PBEsol gives Ti2WMoCo8 in P3m1 (+1.8% shear strain between [0001] and [1-100]) a net moment of 0.40 μB/atom.
r2SCAN gives GdLuO3 in P6_3/mmc (on the lattice of GdScO3) a net moment of 1.40 μB/atom.
PBEsol predicts that Pd6Ni in C2/m has a net moment of 0.40 μB/atom.
PBEsol gives UNi2Ge2 in I4/mmm (remark: not the ground state; doubtful) a net moment of 0.35 μB/atom.